Simulation summary

Ni2In3 in P-3m1, Li substituting for Ni, 1 in 12 by AM05 → density of states within about 0.4 eV of the Fermi level 0.347 states/eV per atom
monoclinic Ir3PtGe4 in Pm, Ge-site Al (next to 4 Ir and 2 Pt), 1 in 16 by GGA-PBEsol → substitution energy -0.40 eV